Simulation summary

At the r²SCAN level, YFeIn5 (space group Pmmm) shows a density of states within about 0.4 eV of the Fermi level of 0.374 states/eV per atom and a largest spin moment on one atom of 2.591 μB.
At the GGA-PBEsol level, the point defect Se_Te in Pb6S5Te (space group P2/m) (1 in 4) shows a substitution energy of -0.53 eV.